Calculated properties

When tetragonal TiTa2Be2 [P4/mbm] is calculated with r²SCAN, the enthalpy of formation is -0.13 eV atom⁻¹.
We ran GGA-PBE on MnRuAl [Cmmm] and found that its mass per unit volume is 7.58 g/cm³, its energy relative to competing phases is 42 meV/atom, its atomization energy per atom is 5.08 eV atom⁻¹ and its N(E_F) is 0.48 per eV per atom.
When monoclinic Ra2BiNbO6 [Cm] is calculated with HSE, the computed E_gap is 3.12 eV.
When Pr3MgBi5 [P63/mcm] (compare: mixture) is calculated with RPBE against the same mixture, the RPBE energy relative to the mixture of competing phases is 59 meV/atom.
When KCuThS3 [Cmcm] is calculated with r2SCAN, on the structure from HSEsol, of the electrons alone, at long wavelengths, the n (r²SCAN) is 2.280 and the r2SCAN birefringence is 0.474.
When monoclinic Al2B2P2O11 [C2] is calculated with evGW0 from PBE, the minimum vertical QP gap in eigenvalue-only self-consistent GW with fixed W (evGW0) is 9.82 eV.
When shandite-type Ni3Sn2S2 [R-3m] is calculated with r²SCAN, the enthalpy of formation is -0.39 eV atom⁻¹.
When Ni(NH3)2I2 [Imm2] is calculated with r2SCAN+rVV10, the mass per unit volume is 3.90 g/cm³, the energy relative to competing phases is 14 meV/atom and the atomization energy per atom is 3.30 eV atom⁻¹.
We ran r²SCAN on orthorhombic Sc5Rh2In4 [Pbam] and found that its mass per unit volume is 6.56 g/cm³, its energy relative to competing phases is -5 meV/atom, its atomization energy per atom is 4.46 eV atom⁻¹ and its N(E_F) is 0.46 per eV per atom.
We ran r²SCAN on monoclinic ZnHfN2 [P2/m] and found that its net magnetization is 0.00 μB/atom.
We ran DD-RSH-CAM with spin-orbit coupling on RbK2Ag3As2 [R-3m] and found that its computed E_gap is 1.97 eV.
When rhombohedral Mn5O8 [R-3m] is calculated with r2SCAN+U, the enthalpy of formation is -1.77 eV atom⁻¹.
When cubic AgCo8S8 [Fm-3m] is calculated with GGA-PBEsol, the enthalpy of formation is -0.49 eV atom⁻¹.
When tetragonal TaFe3 [P4/mmm] is calculated with r²SCAN, the cell volume per atom is 12.8 A^3/atom.
When rhombohedral Pd5Ag2CdSn2 [R-3m] is calculated with r²SCAN, the computed E_gap is 0.00 eV.
We ran GGA-PBE on Rb3GdI6 [P21/c] and found that its computed smallest direct band-gap energy E_g,dir is 1.62 eV.
When cubic Ni2VO4 [Fd-3m] is calculated with r²SCAN, the maximum local moment m_max is 1.56 μB, the magnetisation μ_0M is 0.50 T and the magnitude of the spin polarisation P at the Fermi energy is 100 %.
When orthorhombic CuMn2F6 [Cmc21] is calculated with r2SCAN+U, the mass per unit volume is 4.62 g/cm³ and the energy relative to competing phases is 39 meV/atom.
We ran GGA-PBE on KFe2Ni4Se2 [P4/mmm] and found that its enthalpy of formation is -0.31 eV atom⁻¹.
We ran r²SCAN on orthorhombic Sc6RuRhAl [Immm] and found that its enthalpy of formation is -0.52 eV atom⁻¹.
We ran r²SCAN on CuNi4O5 [C2/m] and found that its cell volume per atom is 9.1 A^3/atom.
When rhombohedral NaFeF4 [R-3] is calculated with r2SCAN+U, the enthalpy of formation is -2.77 eV atom⁻¹.
We ran r2SCAN+U+rVV10 on orthorhombic RbMnWBr6 [Pmma] and found that its enthalpy of formation is -1.11 eV atom⁻¹.
We ran DD-r2SCANH on orthorhombic NaBF4 [P212121] and found that its computed E_gap is 15.41 eV.
When tetragonal Na2VP2 [P-4m2] is calculated with r²SCAN, the cell volume per atom is 20.5 A^3/atom.
When cubic BaSrBiSbO6 [F-43m] is calculated with r²SCAN, the enthalpy of formation is -2.18 eV atom⁻¹.
We ran GGA-PBE on Rh3As2 [P-4m2] and found that its net magnetization is 0.00 μB/atom.
When RbEu(CO3)2 [R-3] is calculated with PBEsol with Hubbard-I f levels, the computed Hubbard-I band gap, where it vanishes or is determined by a 4f level is 2.6 eV.
When Na4WO5 [I4/m] (no spin) is calculated with r²SCAN, the enthalpy of formation is -2.08 eV atom⁻¹.
We ran GGA-PBE on orthorhombic Ce3Al2Si4 [Amm2] and found that its maximum local moment m_max is 0.74 μB, its magnetisation μ_0M is 0.15 T, its magnitude of the spin polarisation P at the Fermi energy is 51 % and its energy of the lowest non-ferromagnetic order relative to the ferromagnetic state is 1 meV per magnetic atom.
When cubic LiCu2Si [Fm-3m] is calculated with GGA-PBE, the mass per unit volume is 5.63 g/cm³, the energy relative to competing phases is -48 meV/atom, the atomization energy per atom is 3.53 eV atom⁻¹ and the N(E_F) is 0.23 per eV per atom.
When tetragonal Cs3MnBr5 [I4/mcm] is calculated with r2SCAN+U+rVV10, the enthalpy of formation is -1.81 eV atom⁻¹.